With r2SCAN+rVV10, we obtain for a Si atom (bonded to 3 C and Cl) of intact adsorbed SiMe3Cl on F/AlN(0001) at θ = 0.75 F per surface Al (coverage = 1.00/nm2) (remark: the slab has an unscreened polarization field; at best metastable, as a reacted form is lower; a bond of the surface opens) a d_min(Si–C) of 1.84 Å, a largest bond length d(Si–C) of 1.87 Å, a Si-Cl bond distance of 2.15 Å and a perpendicular height above the outermost heavy atom of the adsorbate-free substrate of 1.2 Å.